Simulation summary

Within r²SCAN, MgHg3STe3 (Pmm2) (remark: doubtful: the gap is so narrow that the bands may be crossed or inverted) is found to have a computed E_gap of 0.09 eV.
Bi3SbTe6 (R-3m) (at 2 GPa) was studied in PBE0-1/3, where its computed smallest direct gap equals 1.376 eV.
NbMo2Pt2Ga6 (Cm) was studied in HSE06, where its cell volume per atom equals 15.5 Å³/atom.
NpSi (P21/m) (+3% biaxial strain in the (100) plane) was studied in LDA, where its net magnetization equals 0.00 Bohr magnetons per atom.
LaAu2InO4 (C2/m, #12) was studied in DSH, where its computed smallest direct gap equals 3.038 eV.
CrPt12Sn3 (P4/mmm, #123) was studied in SevenNet-l3i5 (machine-learned potential), where its C44 equals 45.13 GPa, its Poisson's ratio from the Hill-averaged bulk and shear moduli equals 0.393, its polycrystalline longitudinal sound velocity equals 3.919 km/s, its polycrystalline transverse sound velocity equals 1.643 km/s and its Debye temperature from elastic wave velocities equals 217.8 K.
diindium tritelluride (I41md, #109) was studied in PBEsol, where its E_form equals -0.23 eV per atom. In experiments on In2Te3 (F-43m), the formation enthalpy is -45.8 kcal/mol (298 K).
Within vdW-DF-cx, Al2Se3S2 (Cm) (-1% uniaxial strain along [010]) is found to have a computed smallest direct gap of 1.981 eV.
Within PET-OMat-S (machine-learned potential), Mg2Hg5Se2Te5 (R3m, #160) is found to have an E_form of -0.40 eV per atom.
Within PBE+U, KAgMnF4 (P4/mmm, #123) is found to have an E_form of -2.44 eV per atom.
Within LDA, C14Cl8S2 (P21/c, #14) is found to have a conduction-band effective mass of 1.35 m_e.
SrIr3Ga2 (P6/mmm, #191) was studied in PBEsol, where its GH equals 79.19 GPa, its Young's modulus (Voigt–Reuss–Hill average) equals 205.4 GPa, its C11 equals 258.2 GPa, its C12 equals 94.93 GPa, its C13 equals 132.2 GPa and its C33 equals 296.9 GPa.